Calculated properties

compound  case  theory  remark  result
interstitial C near the interface of Al2O3 on 4H-SiC(0001)  1.0 Å into the amorphous Al2O3 from interface 1, the Si face, (0001), of 4H-SiC against Al2O3, bonded to 1 O + 1 Si at charge +2, bonded to 1 Al + 1 H + 1 O + 1 Si at charge -2  hybrid DFT (HSE06)  one site in one model; this method missed its lab check  isotropic C-13 HFC of the atom with the most spin, q = +1 72.1 MHz
near-interface Si vacancy, SiO2 on the polar faces of 4H SiC, model no. 3  3.2 Å from interface 1 toward the 4H-SiC bulk, Si face (0001) of 4H-SiC in contact with SiO2, C-coordinated site, CN = 4  hybrid DFT (HSE06)  one site in one model; the defect moves or rebonds away from this site; this method missed its lab check  isotropic C-13 HFC of the atom with the most spin, q = +1 120.3 MHz
C_O with added H near the a-Al2O3/a-InGaZnO4 interface  1.2 angstroms inside the InGaZnO4 (amorphous) from interface 1  hybrid DFT (HSE06)  one site in one model; the passivant doesn't stay bonded at the defect; its depth differs with its charge; this method missed its lab check  isotropic C-13 HFC of the atom with the most spin, q = +6 561.2 MHz
C_O with added H near the a-HfO2/a-InGaZn4O7 interface  0.2 angstroms inside the HfO2 (amorphous) from interface 1  hybrid DFT (HSE06)  one site in one model; its depth differs with its charge; this method missed its lab check  isotropic C-13 HFC of the atom with the most spin, q = 0 36.1 MHz